DFT results

intermediate 1 for Si-N scission in Si(NH$_2$)F$_2$-NHSiH$_3$ (Si3N4 cluster model) by aqueous H$_2$F$_3$⁻, 3 further explicit waters, etchant at 1 mol/L, associative path; at this point: adduct / B3LYP-D4/C-PCM / silicon–nitrogen separation along the bond to the leaving group: 1.738 Å
the third transition state in the aqueous cleavage of the Si-N bond of Si(CH3)(NH2)2-NHSiH3 (a cluster model of SiCN) by water (helped by NH3), 3 further explicit waters, etchant at 1 mol/L, associative path; at this point: H transfer / B3LYP-D4/C-PCM / silicon–nitrogen separation along the bond to the leaving group: 1.921 Å / unsigned wavenumber of the imaginary mode: 943 cm-1
first saddle point on the aqueous path for Si-N bond cleavage in Si(NHSiH$_3$)F$_2$-NHSiH$_3$, a cluster model of silicon nitride, by OH⁻ with N(CH$_3$)$_4$⁺, 3 further explicit waters, etchant at 1 mol/L, its parts already together, associative path; at this point: Si-O forms and H transfer / B3LYP-D4/C-PCM (remark: the vibrations don't confirm a saddle) / silicon–nitrogen separation along the bond to the leaving group: 1.685 Å / unsigned wavenumber of the imaginary mode: 25 cm-1 / bond-forming Si–O distance: 3.089 Å / angle between the forming bond and the leaving-group bond: 81 °
third saddle point along the aqueous-phase hydrolysis of the Si-N bond of the SiF$_3$-NHSiH$_3$ cluster (silicon nitride model), 2 further explicit waters, in pure water, associative path; at this point: Si-O breaks and H transfer / B3LYP-D4/C-PCM / silicon–nitrogen separation along the bond to the leaving group: 1.731 Å / unsigned wavenumber of the imaginary mode: 65 cm-1